Computed values

- Al16O23 in C2: r2SCAN+rVV10 bulk modulus 247 GPa
- Ta4Ni2Pt3 in Cmmm: DFT-r2SCAN bulk modulus 260 GPa
- Pd2AuGe in Pnma: DFT-r2SCAN bulk modulus 137 GPa
- Mn2PtAg in P4/mmm: DFT-r2SCAN bulk modulus 124 GPa
- HgIn2O4 in Fd-3m: r2SCAN+rVV10 bulk modulus 147 GPa
- (NH4)2InCl5·H2O in Pnma: r2SCAN+rVV10 bulk modulus 20 GPa
- BaTi2O5 in C2: DFT-PBEsol bulk modulus 130 GPa
- SrW2O6 in C2/m: r2SCAN+U bulk modulus 98 GPa